HSE06 hybrid DFT run on zinc-blende GaAs, Ga-on-As antisite defect adjacent to the As vacancy, total spin moment of 1 μB in the -2 charge state and 0 μB in the -3 charge state, with a metastable structure in the -2 charge state (remark: one charge is never the lowest (negative U); the same atoms are lower as another defect; such barriers missed their lab check, and real ones can be far lower) finished: ΔE_b for electron capture, q = -2 (classical, from potential energy curves along the configuration coordinate) = 0.02 eV, Marcus barrier for electron capture in charge state -2 = 0.04 eV
HSE06 hybrid DFT run on ordered Hf₀.₅Zr₀.₅O₂ (Pc, #7), Cr atom occupying a Hf lattice site, polar orthorhombic phase, Hf and Zr in alternate (001) planes, charge -2, spin 2, about C1 symmetry, nucleus: O with 1 Hf at 2.04 Å and 2 Zr at 2.04 to 2.14 Å, 2.66 Å from the atom with the most spin finished: ¹⁷O isotropic hyperfine coupling constant = -5.46 MHz, A_dip(¹⁷O) (A∥ = A_iso + 2A_dip) = -0.81 MHz, e²qQ/h for ¹⁷O = 0.83 MHz, asymmetry of the EFG tensor = 0.79, atomic spin population (Voronoi partitioning) = 0.026 electrons, PAW-sphere s spin population of the atom = 0.002 electrons
DFT (PBEsol) run on (Ga, P) co-doped rutile TiO₂ with 1 Ga and 1 P on Ti sites in 16 formula units, energetically most favorable arrangement found, stress-free (P1), referred to the ideal rutile cell with a ≤ b (remark: the same calculation in PBEsol on the r2SCAN+rVV10 structure missed its lab check; the rutile cell can't hold a distortion that may lower it) finished: electronic dielectric constant along a = 6.30, high-frequency dielectric constant along b = 6.36, ε_∞ (E ∥ c) = 7.61
transition-state theory on rev-vdW-DF2//r2SCAN+rVV10 run on otherwise H-terminated Ge(110), reaction F* + H* → HF(g) (recombinative desorption) at two top atoms that face each other across a trough (Ge-F and Sn-H), 1.36 nm² supercell (remark: r2SCAN+rVV10 missed its lab check on barriers; the products lie above the transition state) finished: log10[k(300 °C)/s⁻¹] = 5.0, log10[k(400 °C)/s⁻¹] = 6.2, log10[k(500 °C)/s⁻¹] = 7.0
PBEsol on HSE06 geometries run on zinc-blende GaP (F-43m), Li on Ga's site, charge -1, spin 1/2, about C3v symmetry, nucleus: Ga with 4 P at 2.36 to 2.37 Å, 4.39 Å from the atom with the most spin, mean of 3 alike (remark: the isotropic part lacks core polarization) finished: ⁶⁹Ga isotropic hyperfine coupling = -9.65 MHz, b(⁶⁹Ga) (axial hf term, A∥ = a + 2b) = -0.33 MHz
RPBE run on cubic CoAl (Pm3̄m, #221), uniaxial tension along [111] superimposed on a constant hydrostatic tensile stress of 2 GPa, other stress components relaxed, stress and strain relative to the hydrostatic state finished: true stress at 15% tensile strain = 22.8 GPa, true stress at 17.5% tensile strain = 23.6 GPa, true stress at 20% tensile strain = 24.2 GPa, true stress at 22.5% tensile strain = 24.4 GPa, true stress at 25% tensile strain = 24.5 GPa, true stress at 27.5% tensile strain = 24.4 GPa
PBEsol on HSE06 geometries run on hexagonal GaN, Sc atom occupying a Ga lattice site adjacent to a Zn atom occupying a Ga lattice site, charge 0, spin 1/2, about Cs symmetry, nucleus: Ga with 4 N at 1.94 to 1.95 Å, 4.43 Å from the atom with the most spin, mean of 2 alike finished: atomic spin population (Voronoi partitioning) = 0.000 electrons
PBEsol on r2SCAN+rVV10 geometries run on Mg in place of Zn paired with Mg in place of Zn at the 180° domain wall on (21-30) in wurtzite ZnO, an IDB* with a kink every 2½ cells, whose step moves those kinks, charge 0, defect at (0.333, 0.667, 0) and (-0.667, -0.333, 0) of the non-polar parent's cell, one defect per 89 Å² of wall (remark: not checked against measurements) finished: highest overall energy barrier for domain-wall motion past the defect in the easier direction = 0.509 eV, ΔE_barrier for the DW to pass the defect, overall, harder direction = 0.509 eV, energy barrier for moving the defect-free domain wall over the same wall area = 0.482 eV